Simulation summary

According to LAK, WMo₂VO₈ (P2/m, monoclinic) has a calculated energy gap of 0.00 eV.
At the LDA level, Mg₂LaSmCu₄ (P6̄m2, hexagonal) shows a calculated energy gap of 0.00 eV.
According to rVV10, ZrNi₂Si₂ (I4/mmm, tetragonal) has a calculated energy gap of 0.00 eV.
At the HSE06+D3(BJ) level, C₅H₁₀N₂O₅ (C2/c, monoclinic) (at 1.5 GPa) shows a calculated energy gap of 6.32 eV.
According to mBJ, In2HfSiO7 (Cm) has a calculated energy gap of 5.01 eV.
According to HSE06, K₃SeO₄F (P4̄3m, cubic) has a calculated energy gap of 6.21 eV.
According to PBEsol, Pb₃Zn₅S₈ (P3m1, trigonal) has a calculated energy gap of 0.18 eV.
According to HSE06, Ag₂CdSiSe₂Te₂ (C2, monoclinic) has a calculated energy gap of 1.28 eV.